PBE predicts that N3NbTaZr (space group P3m1) has a cell volume per atom of 11.2 A^3/atom.
In experiments on Ag (Fm-3m), the plasma energy is 9 eV. LDA predicts that face-centered cubic silver has an electronic DOS in a window of about ±0.4 eV centered on the Fermi energy of 0.262 states/eV per atom, a free-carrier plasma energy averaged over all directions of 9.224 eV and a ρ × λ (directional average) of 8.307 10⁻¹⁶ Ω m².
PBE predicts that Al3AsSb2 (space group P3m1) (remark: doubtful) has a cell volume per atom of 28.0 A^3/atom.
PBE predicts that InAlAsSb (space group Pmm2) has a lattice parameter along the a axis of 4.354 angstrom, a cell parameter along the b axis of 4.400 angstrom, a c-axis length of 6.191 angstrom, a density ρ of 4.739 g/cm3, an average distance from each atom to its closest neighbor of 2.617 angstrom and a mean As–neighbor distance (4 nearest neighbors) of 2.621 angstrom.